Computed values

(101) twin interface in beta-Ga₂O₃ by DFT-HSE06 (remark: from thin grains and few k-points, so it can be tenths of an eV off) → calculated band gap Eg 4.04 eV, highest occupied level relative to the bulk VBM 0.08 eV, lowest unoccupied state energy referenced to the bulk conduction-band minimum -0.07 eV
splitting of the silicon–oxygen bond in SiF₃-OB(OH)₃⁻, a molecular model of borosilicate glass, on reaction with H₃PO₄ in water, microsolvated by 3 extra waters, 1 mol/L etchant, associative route by ωB97M-V/C-PCM//B3LYP-D4 (remark: this method missed its lab check) → Gibbs free energy of the reactant complex relative to the separated reactants at 25 °C -12.1 kJ mol⁻¹, ΔG‡(TS1) vs. separated reactants (Si–O formation, 25 °C) 6.7 kJ mol⁻¹, Gibbs free energy of the first intermediate (adduct) relative to the separated reactants at 25 °C -6.1 kJ mol⁻¹, ΔG(separated reactants → TS2) at 25 °C (H transfer) 26.7 kJ mol⁻¹, relative Gibbs energy of the adduct INT2 (25 °C, separated reactants as zero) 6.6 kJ mol⁻¹, G_rel of the 3rd TS (Si-O bond-forming step, T = 25 °C, zero at separated reactants) 2.0 kJ mol⁻¹
rutile magnesium fluoride [P4₂/mnm], interstitial Si atom (Siᵢ) by DFT-HSE06 (remark: a lower state may be missing; a charge may not be stable; this method missed its lab check) → lowest charge state that is stable -3 e
tetragonal (P42/nmc) HfO₂ co-doped with Y on 12.5% and Ce on 6.25% of the cation sites, with compensating vacancies on 3.12% of the O sites, fully relaxed, single Hf₂₆Y₄Ce₂O₆₂ SQS by r²SCAN+rVV10 (remark: this method missed its lab check; the tetragonal cell is distorted, and is tetragonal only on average; linear only in small fields; functionals disagree widely) → mean static dielectric constant at fixed strain 41.3, smallest principal component of the clamped static dielectric tensor 22.2, ε2^S (static, ε1^S ≤ ε2^S ≤ ε3^S, principal values) 35.6, largest principal static εr at constant strain 66.2
amorphous mixed oxide of indium, gallium and zinc in the atomic proportions 3:2:1, In atom (with a share of the trapped electrons; neighbours O at 2.10, 2.27, 2.30, 2.39 and 2.47 Å; nearest metal In at 2.89 Å; 2.82 Å from the defect) at interstitial H (charge -1; as a hydroxyl; nearest metals Ga at 2.3 Å, Zn at 2.5 Å, Ga at 2.6 Å, In at 2.8 Å and In at 2.8 Å) by LAK on r²SCAN geometries (remark: such values missed their lab check, which had only other elements; a learned potential made the glass; metals trap two of the electrons, and in HSE06 such forms are almost never as stable as charge +1; includes a lasting rearrangement of the glass) → ¹¹⁵In NQCC (C_Q) -270 MHz, electric-field-gradient (EFG) asymmetry η 0.08
gaseous Bi(OH)3, name: trihydroxobismuth by PBE0-D3(BJ)//ωB97X-D3(BJ) (remark: not checked against measurements) → vertical ionization energy 10.24 eV, first adiabatic ionization energy 9.78 eV, AEA 0.60 eV, vertical detachment energy of the anion 2.20 eV
rock-salt TiC [Fm-3m], Sn on Ti's site by DFT-r2SCAN (remark: not checked against measurements) → triply degenerate eigenvalue of the elastic dipole tensor (> 0 for dilatation of the crystal) 10.5 eV
amorphous mixed oxide of indium, gallium and zinc in the atomic proportions 3:1:2, O atom (neighbours Ga at 1.89 Å (which has 4 O), Zn at 2.06 Å (6 O), Ga at 2.12 Å (5 O), In at 2.14 Å (5 O)), quenched structure 6, no defects by r²SCAN ΔSCF (remark: not checked against measurements; a learned potential made the glass) → O 1s core-level shift (CLS) from the mean O binding energy in the pristine film 0.02 eV